With HSE06 ΔSCF on r2SCAN geometries, we obtain for S on O's site next to Sn on Si's site in α-quartz SiO2 (P3221) (charge 0, atom: S with 1 Si at 2.08 Å and 1 Sn at 2.31 Å, part of the defect) (remark: such values missed their lab check, which had only other elements) a S 2p core-level binding energy shift relative to substitutional S on the O site in charge state 0 of 0.28 eV.

Calculations on Mo incorporated on the W sublattice in tungstenite (WS2) (#194) (2H polytype, at the measured lattice, charge 0, atom: S with 1 Mo at 2.40 Å and 2 W at 2.40 Å, 2.4 Å from the defect) with HSE06 ΔSCF on r2SCAN geometries (remark: such values missed their lab check, which had only other elements) yield a change in sulfur 2p binding energy from its perfect-crystal value of -0.06 eV.

Calculations on the complex formed by a substitutional S dopant and a substitutional As dopant in Si-I (charge +1, atom: S with 3 Si at 2.27 to 2.28 Å, part of the defect) with r2SCAN ΔSCF (remark: such values missed their lab check, which had only other elements; one k-point can split like atoms by about 0.3 eV; less sure, as charge may have moved towards the hole) yield a S 2p core-level binding energy shift relative to substitutional S on the Si site in charge state 0 of 0.21 eV and a final-state contribution to the S 2p core-level shift relative to S on the Si site in charge state 0 of 0.39 eV.